First-principles data

The reaction B2H6 → B2H5* + H* (opening one of the surface's Si-Si bonds) on Si(110):H with one Si–H bond per top-layer atom (in-plane cell area 1.25 nm²) was studied in r²SCAN+rVV10 (remark: this method missed its lab check on barriers), where its surface reaction barrier starting from the adsorbed state equals 2.86 eV and its transition-state energy referenced to the reactants at infinite separation equals 2.68 eV.
Within HSE06-D3(BJ)//r²SCAN+rVV10, the etch step (*O)3SiF + HCl(g) → (*O)2SiClF + *OH (HCl breaking the Si-O back bond) on amorphous SiO<sub>2</sub> surface bearing 1.4 free OH groups per square nanometer (attack on the 1.66 Å bond of the Si with pre-reaction bonds to F (1.58 Å) and O (1.62, 1.64, 1.66 Å), in a cell of 1.45 nm²) (remark: r2SCAN+rVV10 missed its lab check on barriers; one patch of a glass that a learned potential made; one site of one small amorphous model; the surface is metastable, as it has a lower form) is found to have an E<sub>act</sub> (adsorbed reactants → TS) of 0.88 eV, a ΔE‡ measured from the separated reactants of 0.55 eV and a reverse activation energy of 1.77 eV.